First-principles data

When SbVSe<sub>4</sub> (P-6m2, #187) (with +2% equibiaxial strain parallel to (0001) in the ordered crystal's frame) is calculated with rev-vdW-DF2, the length of lattice vector a is 3.538 Å and the c-axis lattice parameter is 12.97 Å.